First-principles data

compound & symmetry & system & measured & theory & result \\
\hline
S (sulfur) & P2_1/c, No. 14 & -1% biaxial strain in the (010) plane & - & GW (G0W0@PBEsol) & calculated minimum vertical band gap 3.502 eV \\
C4H4N8O2 & P2_1/c, No. 14 & at 4.5 GPa & - & MGGAC & calculated minimum vertical band gap 2.573 eV \\
In3Al2P3Sb2 & Imm2, No. 44 & +1% uniaxial strain along [100] & - & mTASK & calculated minimum vertical band gap 1.535 eV \\
AlPO4 & P6422 & +2% biaxial strain in the (0001) plane & - & r2SCAN+rVV10 & calculated minimum vertical band gap 6.114 eV \\
UBi2O6 & P-3m1 & - & - & DFT-HSE06 & calculated minimum vertical band gap 2.982 eV \\
In6TaVO8 & Pmm2 & +1.6% biaxial strain in the (001) plane, other dimensions held & - & DFT-HSE06 & calculated minimum vertical band gap 2.432 eV; E_strain 1.822 meV/atom; average in-plane stress (tensile positive) 1.173 GPa \\
Na2ScBiSe2S2 & P2/m, No. 10 & +1.5% biaxial strain in the (001) plane, other dimensions held & - & DFT-r2SCAN & calculated minimum vertical band gap 2.211 eV \\
Ba4YSbO8 & Cmmm & - & - & GW (G0W0@HSE06) & calculated minimum vertical band gap 5.335 eV \\
CuAlSe2 (copper aluminum diselenide) & R3m, No. 160 & - & CuAlSe2 (chalcopyrite, I-42d): band gap = 2.7 eV (298 K) & DFT-HSE06 & calculated minimum vertical band gap 0.223 eV \\
TiSi2O6 & C2, No. 5 & - & - & DFT-r2SCAN & calculated minimum vertical band gap 4.841 eV \\
Sc2SeTe2 & R-3m & - & - & HISS+SOC & calculated minimum vertical band gap 1.825 eV \\
ordered Sn0.125Si0.875 & P-4m2, No. 115 & on the lattice of GeSi7 & - & MS2 & calculated minimum vertical band gap 0.601 eV \\